orthorhombic Mg5Pd6Si [#65] / DFT (r2SCAN) / atomic volume: 15.3 A^3/atom
rhombohedral Br3I5Rb8 [#166] / r2SCAN+rVV10 / atomic volume: 45.4 A^3/atom
cubic Cd3F12K4Na [#229] / DFT (r2SCAN) / atomic volume: 16.4 A^3/atom
rhombohedral Cu3Ni3S8 [#166] / DFT (r2SCAN) / atomic volume: 15.7 A^3/atom